## Ca5Ge3O11 (P-1), Ge_Ca center, Wyckoff position 2i (0.29, 0.7, 0.0), at the chemical potential limit that most favours the defect
r2SCAN with HSE06 band edges results
remark: further charges may be stable
formation energy with Fermi level in mid gap: 0.91 eV

## BaMg(CO3)2 (R-3), Al on Mg's site, in the growth that favours it most
r2SCAN with HSE06 band edges results
remark: further charges may be stable
formation energy with Fermi level in mid gap: 0.50 eV

## Zn2TeS (Cm), Te on Zn's site, site 2a at 0.23 0 0.75, in the growth that favours it most
r2SCAN with HSE06 band edges results
formation energy with Fermi level in mid gap: 2.30 eV

## ordered Ga0.75Al0.25P (I-42m), Mg_Al center, defect formation energy minimized over growth conditions
r2SCAN with HSE06 band edges results
formation energy with Fermi level in mid gap: 0.53 eV